Computed values

With HSE06 on r²SCAN geometries, we obtain for diamond (Fd-3m) with 0.781% of the C atoms replaced by Sn (1.4×10²¹ cm⁻³) (neutral dopants in a periodic supercell, undoped r2SCAN lattice parameters, without SOC) (remark: not checked against measurements) a shift of the lowest VBM sublevel (doped − undoped) of -0.580 eV, a spectral weight of the lowest sublevel of the split valence band edge of 38 %, a valence band edge shift due to doping (second split component from the bottom) of 0.416 eV and a spectral weight w of the second-lowest-lying state split from the VB edge of 59 %. Calculations on a Zn atom (bonded to 4 O; 3.69 Å from the defect) at an O vacancy holding one H (charge +1; as H on metal; the missing O was bonded to 1 In and 3 Zn; nearest metals Zn at 2.0 Å, Zn at 2.2 Å, In at 2.6 Å, Zn at 2.7 Å and Zn at 3.2 Å) in amorphous indium-zinc oxide (1:5 In:Zn) with LAK on r²SCAN geometries (remark: such values missed their lab check; a learned potential made the glass) yield a ⁶⁷Zn quadrupole coupling C_Q (eQV_zz/h) of 19.9 MHz. With r²SCAN+rVV10, we obtain for Hf₀.₂₅Zr₀.₇₅O₂:Ga (12.5 cat%) in the monoclinic P21/c phase with compensating V_O on 3.12% of sites (fully relaxed, single Zr₂₁Hf₇Ga₄O₆₂ SQS) (remark: not checked against measurements) a one third of the trace of the optical dielectric tensor of 4.66. With r²SCAN molecular dynamics, we obtain for the recoil ejection of MoCl from the surface of molybdenum (110) (clean starting surface, added chlorine coverage 1.2 nm⁻²) (collective kick of the MoCl unit (shared ligands in) along the surface normal, outward, 10 Mo–Mo and 2 Cl–Mo bonds to the surface, Mo at −1.92 Å relative to the highest atom, 0.84 nm² cell, 0 K, one 9.083 eV trajectory) a net spin moment inside the atomic spheres of the MoCl at 15.28 fs of 0.00 Bohr magnetons, a net spin moment inside the atomic spheres of the MoCl at 31.53 fs of 1.30 Bohr magnetons, a net spin moment inside the atomic spheres of the MoCl at 46.52 fs of 2.38 Bohr magnetons, a net spin moment inside the atomic spheres of the MoCl at 66.53 fs of 3.14 Bohr magnetons, a net spin moment inside the atomic spheres of the MoCl at 90.99 fs of 3.52 Bohr magnetons and a net spin moment inside the atomic spheres of the MoCl at 116.7 fs of 3.77 Bohr magnetons. With DLPNO-CCSD(T)/CBS//B3LYP-D4 plus ωB97M-V/SMD solvation, we obtain for HCl + Ga(OH)₂(NHGaF₂(H₂O))(H₂O) → Ga(OH)₂(NH₂)(H₂O) + GaF₂Cl(H₂O) in aqueous solution (non-ionized species at 1 mol·L⁻¹ in pure water, solvent not modeled explicitly) (remark: checked against only a few measurements) a Δ_rG(25 °C) of -62.0 kJ/mol. Calculations on Rh(111) + 8.0 F/nm² (adsorbed on the bare surface) (surface unit cell of 0.75 nm²) with r²SCAN+rVV10 (remark: from a provisional projection; r2SCAN+rVV10's magnetism here may be an artefact) yield a pre-modification mean ICOHP of the Rh-Rh back bonds that survive, at surface Rh that becomes bonded to 1 added F of -1.27 eV and a post-modification mean ICOHP of surviving Rh-Rh back bonds at surface Rh bonded to 1 added F of -1.18 eV. Calculations on Y diffusing by the vacancy mechanism in titanium diboride [P6/mmm, no. 191] (Ti-substitutional, in a pair with V_Ti, rich limits at Δμ_i = 0 or zero vacancy formation energy, whichever is reached first, without other compounds) with optB86b-vdW on r²SCAN geometries (remark: the same calculation in r2SCAN missed its lab check; may not be converged with the cell's size; diffusion in real samples may be far faster) yield a Ti-rich activation energy for diffusion via equilibrium vacancies of 11.13 eV and a B-rich activation energy for diffusion via equilibrium vacancies of 7.84 eV. With r²SCAN+rVV10, we obtain for SrZrO₃ perovskite ((111) film at 0% biaxial strain, space group Pnma, pseudocubic axes a ≤ b ≤ c) (remark: this method missed its lab check; r2SCAN+rVV10 missed a lab check of how strain shifts anatase's soft mode) a soft-mode dielectric strength normalised to the sum over all polar phonons (E ∥ b) of 0.22 and a fraction of the c-axis ionic permittivity due to the soft mode of 0.22.